Sc6Ag5Bi [Immm]; DFT-r2SCAN; Sc 3d partial density of states at the Fermi level per eV per Sc atom 1.14; Ag 4d partial density of states at the Fermi level per eV per Ag atom 0.074; Bi 6s partial density of states at the Fermi level per eV per Bi atom 0.012; Bi 6p partial density of states at the Fermi level per eV per Bi atom 0.16
Sc3Mg2Pt3 [P63/mcm]; DFT-r2SCAN; Sc 3d partial density of states at the Fermi level per eV per Sc atom 0.98; Pt 5d partial density of states at the Fermi level per eV per Pt atom 0.13
La2Rh4GeAs3 [P-4m2]; DFT-r2SCAN; La 5d partial density of states at the Fermi level per eV per La atom 0.66; La 4f partial density of states at the Fermi level per eV per La atom 0.095; Rh 4d partial density of states at the Fermi level per eV per Rh atom 0.62; Ge 4s partial density of states at the Fermi level per eV per Ge atom 0.076; Ge 4p partial density of states at the Fermi level per eV per Ge atom 0.33; As 4s partial density of states at the Fermi level per eV per As atom 0.035
ZrRh [Pnma]; DFT-r2SCAN; Zr 4d partial density of states at the Fermi level per eV per Zr atom 0.49; Rh 4d partial density of states at the Fermi level per eV per Rh atom 0.15